{"compound": "an O vacancy near the interface of Al2O3 on 4H-SiC(0001)", "system": "0.8 Å into the amorphous Al2O3 from interface 1, the Si face, (0001), of 4H-SiC against Al2O3", "method": "TASK", "remark": "one site in one model; a metastable level in HSE06; includes a wider rearrangement of the stack; the same calculation in HSE06 missed its lab check", "(+1/0) charge transition level above the VBM of 4H-SiC [eV]": 0.73, "(-1/-2) charge transition level above the VBM of 4H-SiC [eV]": 2.22}
{"compound": "a Si vacancy near the interface of nitrided SiO2 on the polar faces of 4H-SiC", "system": "5.8 Å into the 4H-SiC from interface 1, the Si face, (0001), of 4H-SiC against nitrided SiO2, at a site bonded to 4 C", "method": "HISS", "remark": "one site in one model; the same calculation in HSE06 missed its lab check", "(-1/-2) charge transition level above the VBM of 4H-SiC [eV]": 2.72}